Simulation summary

ordered Cs0.5KNa0.5AuAs (space group Pm, no. 6) was studied in LDA (remark: doubtful: it includes the strain energy of another functional's geometry), where its ΔEf equals -0.45 eV per atom.
A neutral S-on-Se antisite (next to 4 Hg) in Hg3Zn3S4Se2 (space group Pmm2) (24-atom cell, from the pure elements) was studied in r²SCAN, where its formation energy E_f equals -0.03 eV.
the (110) TiPt surface (space group P4/mmm, no. 123) (9.8 Å film) was studied in r²SCAN, where its electronic DOS in a window of about ±0.2 eV centered on the Fermi energy equals 1.273 states/eV per atom.
A neutral Zn-site vacancy (site 2 of 6) in ordered ZnS0.5Se0.5 (space group Cm, no. 8) (24-atom cell) was studied in HSE (remark: doubtful: the moment doesn't fit the electron count, so bands are partly filled on this k-mesh), where its computed largest gap near EF equals 2.144 eV, its computed electronic gap between occupied and empty levels equals 0.000 eV, its total magnetization of the cell equals 1 μ_B and its maximum atom-resolved spin moment equals 0.256 μ_B.
Cl substituting for F (site 3 of 3) in Ge2ZrF8 (space group C2/m) (1 in 32) was studied in r2SCAN+rVV10 (remark: doubtful: the cells may differ in a second way, such as a distortion that only some of them made, so their differences needn't come from the stated change), where its average nearest-neighbor distance at the 2-coordinate dopant site equals 2.665 angstrom and its lattice volume change on a per-atom basis equals 2.251 %.
CaZn2Sn2 (space group Fmmm, no. 69) was studied in GGA-PBEsol (remark: doubtful: it relaxed to a cell whose proportions differ from the given one's by over 8%), where its volume per atom equals 22.8 A^3/atom.
In the lab, undoped CuAlS2 (chalcopyrite, I-42d) shows a band gap of 3.5 eV (direct). Within HSE, an O-on-S substitution in CuAu-ordered copper aluminium disulphide (1 in 32) is found to have a computed largest gap near EF of 2.689 eV and a computed electronic gap between occupied and empty levels of 2.689 eV.
Within GGA-PBEsol, a neutral Sn-on-S antisite in Pd3Sn2S2 (space group I213) (28-atom cell) is found to have an electronic DOS in a window of about ±0.4 eV centered on the Fermi energy of 0.376 states/eV per atom.
Within HSE06+D3(BJ), a neutral Sn-site vacancy (site 2 of 3) in HfSn3S4Se4 (space group P3m1, no. 156) (36-atom cell) is found to have a computed largest gap near EF of 1.313 eV and a computed electronic gap between occupied and empty levels of 1.313 eV.
Within r2SCAN+SOC, a neutral P-site vacancy (site 3 of 4) in ordered Hf0.25Zr0.75P (space group P3m1, no. 156) (32-atom cell) is found to have an electronic DOS in a window of about ±0.4 eV centered on the Fermi energy of 0.396 states/eV per atom.
the (110) Co4NiAl5 surface (space group P4/mmm, no. 123) (8.0 Å film) was studied in r²SCAN, where its electronic DOS in a window of about ±0.2 eV centered on the Fermi energy equals 0.563 states/eV per atom.
Within r²SCAN, LiYbCu2P2 (space group P-3m1, no. 164) is found to have a volume per atom of 14.7 A^3/atom.